DFT results

| Formula | System | Functional | Nearest C–H distance between neighboring molecules [Å] |
|---|---|---|---|
| solid C18H40Cl2N2Si4 | molecular crystal, space group P21/c, 2 formula units per primitive cell | rev-vdW-DF2 | 2.87 |